[r2SCAN+rVV10] K2 Se2 (P-62m, hexagonal): cell volume per atom = 33.8 A^3/atom
[r2SCAN+rVV10] hexagonal ZnIn2S4 (P-3m1, trigonal), (0001)-oriented surface: ionization energy = 4.95 eV
[r2SCAN+rVV10] Cl3 Na1 Sn1 (R3c, rhombohedral): lowest optical phonon frequency at Γ = 47 cm⁻¹, highest Γ-point phonon frequency including LO–TO splitting = 260 cm⁻¹, average polar-mode frequency ⟨ω⟩ = 102 cm⁻¹
[DD-RSH-CAM with spin-orbit coupling] H8 I10 In8 N1 P1 (Pm, monoclinic): calculated band gap = 1.94 eV
[r2SCAN meta-GGA] TaW2B (Cmcm), (130) surface: workfunction = 4.73 eV
[Boltzmann equation in r2SCAN+rVV10] Ge1 Sb1 Se1 (Pnna, orthorhombic), temperature: 300: isotropic average of the lattice thermal conductivity tensor at room temperature (Boltzmann transport, r2SCAN meta-GGA) = 1.91 W/m·K, minimum principal component of κph(300 K) from the BTE at the r²SCAN level = 0.56 W/m·K, lattice thermal conductivity anisotropy ratio κ_max/κ_min at room temperature (BTE, r2SCAN) = 4.77, average phonon linewidth-to-frequency ratio at room temperature from the Boltzmann transport equation with r2SCAN = 1.20 %, relative coherence contribution to the lattice thermal conductivity at room temperature (BTE, r2SCAN) = 4.78 %
[r2SCAN meta-GGA] HfWRe2N6 (Amm2), (111) surface: surface energy = 2.44 J m-2
[r2SCAN+rVV10] B1 F7 S1 (I-4, tetragonal), (110)-oriented surface: surface energy = 0.05 J m-2
[r2SCAN meta-GGA] Au4 K1 Na1 (F-43m, cubic), wavelength: 633, thickness: 10: b* color value (+ yellow, − blue) = 7, chroma C* = 23, planar-surface αs = 34 %, luminous transmittance in daylight (10 nm film) = 57 %, hyperbolic window width ΔE = 0.00 eV, polarization contrast in reflectance at 633 nm = 0 points
[r2SCAN meta-GGA] spinel MgCo2O4: r2SCAN full-QHA average linear CTE at room temperature = 4.6 ppm/°C, fraction of the positive contribution to thermal expansion canceled by modes with negative Grüneisen parameters at room temperature (r2SCAN) = 5 %, r2SCAN-calculated κph/CLTE at room temperature = 14.26 MW/m
[HSEsol] Ga4GeSe4 (Pa-3): calculated band gap = 2.09 eV
[Boltzmann equation in PET-MAD, on a structure that the potential relaxed and DFT didn't] Cs1 O6 Te1 V1 (Pnma, orthorhombic), temperature: 300: coherence fraction κC/κL at room temperature (MLIP, BTE) = 15.61 %, τ_4ph⁻¹/τ_tot⁻¹ for heat-carrying phonons at room temperature (machine-learned potential, Boltzmann equation) = 7.8 %, phonon mean free path at 50% cumulative lattice thermal conductivity at room temperature (BTE, machine-learning potential) = 9.0 nm, a-axis lattice thermal conductivity at room temperature (BTE, machine-learned potential) = 3.13 W/m·K, BTE-calculated LTC along the b axis at room temperature using a machine-learning force field (MLFF) = 4.15 W/m·K, lattice thermal conductivity along [001] at room temperature obtained by solving the BTE with MLIP force constants = 3.27 W/m·K
[r2SCAN+D4] Au1 Li1 Se1 (P4/nmm, tetragonal): E_f = -0.48 eV per atom
[r2SCAN meta-GGA] Ba2 F34 Mg11 Sb2 Tl2 (P-1, triclinic): calculated direct band gap = 5.01 eV
[r2SCAN meta-GGA] zinc-blende BeS, (110)-oriented surface: surface energy = 0.71 J m-2
[r2SCAN meta-GGA] La3 Si8 Th1 (P-4m2, tetragonal): modulus of elasticity in shear = 37 GPa, elastic modulus (E) = 98 GPa
[r2SCAN meta-GGA] Cl1 P3 Pt3 S3 (Cc, monoclinic): modulus of elasticity in shear = 26 GPa, elastic modulus (E) = 65 GPa
[r2SCAN meta-GGA] Si1 Te2 (I-42d, tetragonal), carriers: holes, per-atom: 0.1: logarithmic average frequency of the Eliashberg function α²F(ω) from r2SCAN with 0.1 doped holes per atom = 8.0 meV
[HSE06 hybrid DFT] Cs4 F12 Hf2 O1 (P1, triclinic): calculated band gap = 6.14 eV
[r2SCAN+U] Ni1 O3 Pd1 (R3c, rhombohedral): E_f = -0.83 eV per atom
[r2SCAN meta-GGA] Au2 Lu1 Mg1 Sn2 (P-4m2, tetragonal): mean imaginary relative permittivity ε″ due to interband transitions in the 800–2500 nm range = 12.8, volume-normalized absorption cross-section of a small spherical particle in water, averaged over λ = 700–1350 nm = 8.6 μm² per μm³, volume-normalized absorption cross-section of a small spherical particle in water, averaged over λ = 400–700 nm = 10.0 μm² per μm³
[r2SCAN+rVV10] Bi1 In1 Pb2 (P-6m2, hexagonal): E_f = 0.07 eV per atom
[r2SCAN+U] Ga2V4O13 (C2/m) (remark: without LO-TO splitting): highest-frequency Γ mode without LO–TO splitting = 1050 cm⁻¹
[r2SCAN meta-GGA] Cs2TiSnMo2O8(AsO4)2 (P-1): bulk modulus B = 19 GPa